{"formula": "GaAl7N8", "sg": "Cm, monoclinic", "case": "La at the Al position, chemically ordered alloy, 2a site, 4 N neighbors, mean bond length 1.90 Å, elemental reservoirs", "xc": "rev-vdW-DF2 with HSE06 band edges", "remark": "not converged with the cell's size; not checked against measurements", "formation energy with Fermi level in mid gap [eV]": 3.36, "most stable charge with Fermi level in mid gap [e]": 0.00}
{"formula": "diamond cubic Si", "sg": "Fd-3m", "case": "interstitial Co, with the pure elements as reservoirs", "xc": "r²SCAN with HSE06 band edges", "remark": "a lower state may be missing", "formation energy with Fermi level in mid gap [eV]": 1.27, "most stable charge with Fermi level in mid gap [e]": 1}
{"formula": "germanium-I", "case": "Ti interstitial, chemical potentials referenced to the elemental phases", "xc": "r²SCAN with HSE06 band edges", "remark": "an unsure finite-size correction; a lower state may be missing; not checked against measurements", "formation energy with Fermi level in mid gap [eV]": 1.77, "most stable charge with Fermi level in mid gap [e]": 1}
{"formula": "InAl7N8", "sg": "Cm, monoclinic", "case": "Pb at the In position, chemically ordered alloy, elemental reservoirs (Δμi = 0 for all species)", "xc": "DFT-HSE06", "remark": "not checked against measurements", "formation energy with Fermi level in mid gap [eV]": 2.41, "most stable charge with Fermi level in mid gap [e]": 1, "formation energy with Fermi level at valence band top (charge +1) [eV]": 0.13, "formation energy with Fermi level at valence band top (charge 0) [eV]": 3.64, "formation energy with Fermi level at valence band top (charge -1) [eV]": 7.32}